- non-crystalline SiO2 with 4.1 surface OH groups per square nanometer, reaction O-H* + HfI4 → O-HfI3* + HI at a full inhibitor layer of trimethoxy(propyl)silane (bound by Si(nPr)(OMe)3 + H* → SiC5H13O2* + CH4O; 2.8 per nm²), surface cell area 1.45 nm², p = 10 Pa: transition-state theory on r²SCAN+rVV10 (remark: not checked against measurements; one patch of a glass that a learned potential made; the slab has a lower form; with estimated vibrations) Arrhenius activation energy referenced to the adsorbed state at 250 °C 1.68 eV, log10 of the first-order pre-exponential factor for reaction of the adsorbed species in s⁻¹ at 250 °C 13.0, lg(k/s⁻¹) for the reaction starting from the adsorbed state, 250 °C -3.2, common logarithm of the rate coefficient for the reverse process (per second) at 250 °C 12.5, log10 γ (γ = reaction probability per collision) at 250 °C -17.2